## gas-phase reaction Ru(PF3)5 → Ru(PF3)4 + PF3
a collision-limit estimate on CCSD(T)//PBE0-D3(BJ) results
remark: not checked against measurements
log10(k∞,max/s⁻¹) at 200 °C: 0.1
log10(k∞,max/s⁻¹) at 300 °C: 3.5
log10(k∞,max/s⁻¹) at 400 °C: 6.0